First-principles data

Crystal  Space group  System  Method  Remark  Result
KInSbH  R3m  (11-20)-oriented surface, 6.8 Å film  DFT-LDA  doubtful: it includes the strain energy of another functional's geometry  surface formation energy 0.47 J m-2
VMoMn₂Co₁₂  Imm2  -  DFT (r2SCAN)  doubtful: the cells may be in different spin or electronic states, so their differences needn't come from the stated change  alloy formation enthalpy from the P-6m2 parent compounds VMnCo₆ and MoMnCo₆ -81.30 meV per atom
CsBeF3  P212121  (001) surface, 12.9 Å film  DFT-LDA  -  electron affinity (EA) 1.05 eV
K2LiRhH6  Fm-3m  -  DFT-LDA  -  E_f -0.48 eV/atom